Computed values

We ran r²SCAN+D3(BJ) on Ti3AlO (Cmcm) and found that its theoretical bandgap is 0.00 eV.
We ran HSE03 on AlIn2B3P3Sb3 (P31m) and found that its theoretical bandgap is 0.89 eV.